At the r2SCAN level, a (001) slab of Sc$_4$CSb$_2$ (I4/mmm, no. 139) (Sc termination above Sb) shows a surface relaxation Δz of the outer Sc atoms (relative to the slab center, outward positive) of -0.11 Å.